| formula | symmetry | theory | PBEsol band gap excluding f states (at the Hubbard-I valence) [eV] |
|---|---|---|---|
| U3Sb4 | I-43d | PBEsol | 0.0 |